First-principles data

Crystal & Space group & Method & Remark & Mixing energy relative to V$_{2}$WC$_{3}$ and TaV$_{2}$C$_{3}$ in the P-62c structure [meV per atom] \\
\hline
C$_{6}$TaV$_{4}$W & P-6 & DFT (PBE) & doubtful: it includes the strain energy of another functional's geometry & 5.566 \\